Simulation summary

r2SCAN predicts that a perfect crystal of fcc Cu (pulled normal to (001) at 0 K with the lateral lattice held and no shear, in its smallest cell, which allows no slip, tension positive) has a normal stress (at 18% strain) of 22.1 GPa, a normal stress (at 21% strain) of 23.9 GPa, a normal stress (at 24% strain) of 25.3 GPa, a normal stress (at 27% strain) of 26.3 GPa, a normal stress (at 30% strain) of 26.8 GPa and a normal stress (at 33% strain) of 26.9 GPa.